DFT results

With r2SCAN+rVV10, we obtain for a shorted capacitor of polar (Pca21) HfO2 (111) between Ru(0001) electrodes (6 cation planes thick, hcp Ru strained to fit the film, abrupt single-domain model, polarization counted from cubic fluorite, polarized from bottom to top, with one O vacancy just under cation plane 6 from the bottom (by its place in the cubic fluorite), on a site that is threefold in the bulk, one per 45 Å², neutral cell, planes counted from the interface that the polarization points away from) (remark: not checked against measurements) a mean cation Bader charge q_Bader in cation plane 1 of 2.56 e, a mean cation Bader charge q_Bader in cation plane 2 of 2.66 e, a mean cation Bader charge q_Bader in cation plane 3 of 2.66 e, a mean cation Bader charge q_Bader in cation plane 4 of 2.66 e, a mean cation Bader charge q_Bader in cation plane 5 of 2.64 e and a mean cation Bader charge q_Bader in cation plane 6 of 2.40 e.
Calculations on a short-circuited W(110)/Hf0.5Zr0.5O2(001)/W(110) capacitor with a polar Pca2_1 film (8-cation-plane ordered-alloy film, bcc W electrodes strained to the film's in-plane lattice, abrupt monodomain model, P referenced to cubic fluorite, P pointing up (bottom to top), one O interstitial between cation planes 1 and 2 counted from the bottom, 1 per 79 Å², charge-neutral supercell, layers numbered from the interface P points away from) with r2SCAN+rVV10 (remark: not checked against measurements) yield a mean cation Bader charge q_Bader in cation plane 1 of 2.49 e, a mean cation Bader charge q_Bader in cation plane 2 of 2.66 e, a mean cation Bader charge q_Bader in cation plane 3 of 2.67 e, a mean cation Bader charge q_Bader in cation plane 4 of 2.67 e, a mean cation Bader charge q_Bader in cation plane 5 of 2.67 e and a mean cation Bader charge q_Bader in cation plane 6 of 2.67 e.
Calculations on a shorted Hf0.5Zr0.5O2-based FeCAP (Pca21 phase, (111) orientation) with Ir(111) electrodes (6 cation planes thick, ordered alloy, fcc Ir strained to fit the film, abrupt single-domain model, polarization counted from cubic fluorite, with 1/2 F added for each outermost cation at its top interface, polarized toward the top interface, planes counted from the interface that the polarization points away from) with r2SCAN+rVV10 (remark: not checked against measurements) yield a mean cation Bader charge q_Bader in cation plane 1 of 2.61 e, a mean cation Bader charge q_Bader in cation plane 2 of 2.67 e, a mean cation Bader charge q_Bader in cation plane 3 of 2.67 e, a mean cation Bader charge q_Bader in cation plane 4 of 2.67 e, a mean cation Bader charge q_Bader in cation plane 5 of 2.67 e and a mean cation Bader charge q_Bader in cation plane 6 of 2.60 e.